Simulation summary

We ran PET-OMat-S (machine-learned potential) on orthorhombic VRuCoPd (Pmmm, no. 47) and found that its Hill-averaged shear modulus GH is 128.3 GPa, its aggregate Young's modulus Y (VRH) is 320.0 GPa, its Poisson's ratio (Voigt–Reuss–Hill average) is 0.247, its longitudinal wave velocity of the polycrystalline aggregate is 6.162 km s⁻¹, its polycrystalline shear wave velocity is 3.569 km s⁻¹ and its elastic Debye temperature θD is 500.5 K. When SnTe2 (Pa-3) (started as pyrite) is calculated with rVV10, the Hill-averaged shear modulus GH is 3.84 GPa, the aggregate Young's modulus Y (VRH) is 11.05 GPa, the elastic constant C11 is 37.76 GPa, the elastic constant C12 is 27.69 GPa, the elastic constant C44 is 3.19 GPa and the Poisson's ratio (Voigt–Reuss–Hill average) is 0.441.